EtNH2 adsorbed on bare NiAl(110), adsorbed without dissociation, 1.08/nm² | r2SCAN+rVV10 | E_def(surface) 0.09 eV | adsorbate deformation energy 0.02 eV | ΔE_int of the deformed adsorbate and slab -1.33 eV | ΔEc,nl on adsorption (nonlocal dispersion term) -0.24 eV
bare Cu(100), ordered monolayer of the alkyne C14H26 (R-C≡CH → RCC* + ½ H2, R = dodecyl), 4.51 molecules per nm², 2 per cell | rev-vdW-DF2 | tail gauche bond count 0 per cell | avg. no. of bonds to substrate 6 per molecule | average adsorbate–substrate bond length d(C–Cu) 2.16 Å
CH2C(CH2)NCHC(a) → CH2C(CH2)N(a) + CHC(a) at the Si-terminated NiSi2(111) surface | harmonic transition-state theory on optB88-vdW//rev-vdW-DF2 (remark: the same calculation in rev-vdW-DF2 missed its lab check on barriers) | base-10 logarithm of the forward reaction rate constant in s⁻¹ at 200 °C 0.3 | base-10 logarithm of the forward reaction rate constant in s⁻¹ at 300 °C 2.7 | base-10 logarithm of the forward reaction rate constant in s⁻¹ at 400 °C 4.5 | log10(k_rev/s⁻¹) at 300 °C, per site at unit coverages 5.1
AlEt3 adsorbed on 4H-SiC(0001), with one H on each top Si atom, coverage 1.02 per nm², intact | RPBE-D3//r2SCAN+rVV10 (remark: not checked against measurements; counts from the monomer, though the vapour can be largely dimers) | electronic adsorption energy ΔE_ads, exothermic negative -0.61 eV
monoclinic ZrO2 (space group P21/c), Pt on Zr's site, charge 0, atom: O with 3 Zr at 2.07 to 2.13 Å, 2.9 Å from the defect | HSE06 ΔSCF on r2SCAN geometries (remark: such values missed their lab check) | ΔEB(O 1s) relative to the same site in the perfect lattice -0.71 eV | O 1s BE shift referenced to the mean over O sites in the pristine host -0.46 eV
gas-phase reaction Se(NiPr2)2 → Se(NiPr2) + NiPr2 | a collision-limit estimate on CCSD(T)//PBE0-D3(BJ) (remark: not checked against measurements) | log10 of an upper bound on the high-pressure rate constant in s⁻¹ at 200 °C 3.3 | log10 of an upper bound on the high-pressure rate constant in s⁻¹ at 300 °C 6.3 | log10 of an upper bound on the high-pressure rate constant in s⁻¹ at 400 °C 8.5
Ni2TaGa (space group No. 225), DFT-r2SCAN optimised crystal structure | r2SCAN + spin-orbit coupling (remark: the lattice has imaginary phonons at 295 K in one or more functionals) | ⟨vF⟩ 4.37 ×10⁵ m/s
model 2 of the a-SiO2/a-InGaZnO4 interface with a nearby O vacancy and added S, z = 0.5 Å into amorphous InGaZnO4, with z = 0 at interface 2 | HSE (remark: one site in one model; shallow levels aren't counted) | equilibrium trap charge state with EF at Ev of a-InGaZnO4 1 e | defect charge state with the Fermi level at the conduction band edge of amorphous InGaZnO4 0.00 e
Ir(CO)2(a) → Ir(CO)(a) + CO(a), IrAl(110), Al/Ir termination | harmonic transition-state theory on optB88-vdW//rev-vdW-DF2 (remark: the same calculation in rev-vdW-DF2 missed its lab check on barriers; an earlier saddle may be higher) | base-10 logarithm of the forward reaction rate constant in s⁻¹ at 200 °C 5.9 | base-10 logarithm of the forward reaction rate constant in s⁻¹ at 300 °C 7.1 | base-10 logarithm of the forward reaction rate constant in s⁻¹ at 400 °C 7.9 | log10(k_rev/s⁻¹) at 300 °C, per site at unit coverages 7.6
Sr/Si co-substituted wurtzite AlN with cation-site fractions of 12.5% Sr and 12.5% Si, zero external stress, random alloy modelled by one Al36Sr6Si6N48 SQS, no domain walls | HSE (remark: not checked against measurements) | piezoelectric constant e33 1.07 C/m² | piezoelectric constant e31 -0.42 C/m² | piezoelectric constant e15 -0.36 C/m² | effective piezoelectric stress coefficient e31,f of a clamped film -0.76 C/m²
the (401)[010] symmetric tilt grain boundary in rutile SnO2 | r²SCAN (remark: not checked against measurements; a lower structure may exist) | separation energy per unit area with respect to the crystal's relaxed free surfaces 1.95 J/m²
aqueous cleavage of the B-N bond of B(OH)2-NHB(NH2)2 (a cluster model of boron nitride) by OH⁻, with 3 extra explicit water molecules and 1 M etchant, via an associative route | r2SCAN-D4/SMD//B3LYP-D4 (remark: this method missed its lab check) | ΔG of the reactant complex vs. separated reactants (25 °C) -1.1 kJ/mol | relative Gibbs energy of TS1 (B-O bond forming and H transfer, 25 °C, separated reactants taken as zero) 55.7 kJ/mol | Gibbs energy change from the separated reactants to the first intermediate (adduct) at 25 °C 23.5 kJ/mol | Gibbs free energy change from the isolated reactants to the second transition state (hydrogen transfer) at 25 °C 31.4 kJ/mol | Gibbs energy ΔG of the 2nd intermediate (addition complex) relative to the infinitely separated reactants at 25 °C 20.9 kJ/mol | TS3 free energy vs. free reactants (B-N bond rupture, 25 °C) 28.9 kJ/mol
Au self-diffusion in bulk fcc Au | RPBE (remark: the same calculation in r2SCAN missed its lab check) | Ea (diffusion, incl. any defect formation) 0.76 eV
α-cristobalite SiO2(101) with 4.9 single silanols per nm², Hf atom (in C6H20HfN3O3Zr; bonded to 3 O, and to 2 O of the surface) of the adsorbed product of the step Hf-O-H* + Zr(NMe2)4 → Hf-O-Zr(NMe2)3* + HNMe2 (earlier: HfCl4 binds at O-H and loses Cl as HCl, then H2O replaces the grafted group's Cl with OH, releasing HCl (three times)), coverage 0.61 per nm² | PBEsol ΔSCF on r2SCAN+rVV10 geometries (remark: its lab check passed, but had no case like this; its calibration, in a metal, may not carry over; the product may have lower forms; less sure, as electrons probably drifted into a level that the hole pulls down; less sure for a transition metal in a compound) | Hf 4f7/2 BE (vs. E_vac of the adsorbate-free surface, one-point calibration to experiment) 22.05 eV
reaction CHCHCHC* → CHCHCH* + C* on the Si-terminated tetragonal MoSi2(112) surface | r2SCAN+rVV10//rev-vdW-DF2 (remark: not checked against measurements; the surface itself rearranges) | reaction energy at infinite separation of the adsorbed species 1.16 eV
NH3/NiSi(111) with mixed Ni/Si termination | rev-vdW-DF2 | minimum adsorbate–surface N–Si distance 1.97 Å | length of the N–H bond in the adsorbed state 1.03 Å